Formula; System; Method; Remark; log10 k for the surface reaction of the adsorbed reactant (k in s⁻¹, 300 °C); log10 k for the surface reaction of the adsorbed reactant (k in s⁻¹, 400 °C)
α-cristobalite SiO2(101) with a single-silanol surface concentration of 4.9 × 10¹⁴ cm⁻²; reaction OH* + NH3 → NH2* + H2O (surface group's replacement), 1.63 nm² cell; transition-state theory on HSE06-D3(BJ)//r2SCAN+rVV10 with a CCSD(T) cluster correction; "not checked against measurements; a higher saddle may lie on the way"; -5.3; -2.9